Simulation summary

Compound	Functional	Remark	Hopping rate per path in the easiest direction at 25 °C [s⁻¹]	Hopping rate per path in the easiest direction at 100 °C [s⁻¹]	Hopping rate per path in the easiest direction at 250 °C [s⁻¹]	Hopping rate per path in the easiest direction at 400 °C [s⁻¹]
a single In adatom on Cu(111)	transition-state theory on PBEsol with r²SCAN+rVV10's prefactor	the same calculation in r2SCAN+rVV10 missed its lab check on barriers; only a scale, as the barrier is under 3 kT	2.4e+11	3.1e+11	4.1e+11	4.8e+11
single Mo atom adsorbed on a pseudomorphic W single layer on Mo(110)	transition-state theory on RPBE with r²SCAN+rVV10's prefactor	not checked against measurements; the added element's arrangement is assumed	0.66	210	150000	5.8e+06
single W self-adatom on W(110) under 1.5% biaxial compression	transition-state theory on r²SCAN+rVV10	not checked against measurements	0.00011	0.20	990	110000
a single Au adatom on Au(111) under 3% of biaxial compression	transition-state theory on RPBE with r²SCAN+rVV10's prefactor	not checked against measurements; only a scale, as the barrier is under 3 kT	1.2e+11	1.9e+11	3.2e+11	4.3e+11
one Mn atom adsorbed on the (0001) face of Ru whose fcc hollows are saturated with H	transition-state theory on r²SCAN+rVV10	this method missed its lab check on barriers	1.2e+08	9.2e+08	9.8e+09	3.7e+10
single Cu adatom on Co(0001) with Ta in a quarter of its top layer	transition-state theory on r²SCAN+rVV10 with RPBE's prefactor	not checked against measurements; the added element's arrangement is assumed	9900	460000	3.7e+07	4.1e+08
Mo/Ti(0001) (single adatom, 1.5% biaxial compression)	transition-state theory on PBEsol	not checked against measurements; a lower route may have been missed; the program warned about an electronic state; functionals disagree on its spin	2.1e+08	1.3e+09	1e+10	3.2e+10
isolated Ru adatom on one W layer pseudomorphic with Ta(110)	transition-state theory on RPBE with r²SCAN+rVV10's prefactor	not checked against measurements; the added element's arrangement is assumed	0.068	30	31000	1.5e+06
single B adatom on the Ag(111) surface	transition-state theory on PBEsol with r²SCAN+rVV10's prefactor	the same calculation in r2SCAN+rVV10 missed its lab check on barriers; only a scale, as the barrier is under 3 kT	9.5e+11	1.5e+12	2.4e+12	3.2e+12
single Al adatom on the Pt(111) surface	transition-state theory on r²SCAN+rVV10	this method missed its lab check on barriers; the program warned about an electronic state	1.8e+08	1.4e+09	1.4e+10	5.3e+10
individual Cu adatom on Ir(111) in the presence of 0.25 ML of coadsorbed O	transition-state theory on RPBE with r²SCAN+rVV10's prefactor	not checked against measurements; the added element's arrangement is assumed	2.5e+06	4e+07	9.4e+08	5.4e+09
single ruthenium adatom on the fluorine-terminated (111) surface of silicon (one fluorine atom per top-layer atom)	transition-state theory on HSE06//r²SCAN+rVV10	the same calculation in r2SCAN+rVV10 missed its lab check on barriers; it lies within the top layers, so is no ordinary adatom; may depend on the cell and k-mesh; assumes that the spin changes freely along the path; an idealized termination; the prefactor is assumed, and may be tenfold off	4e-12	3.7e-07	0.18	270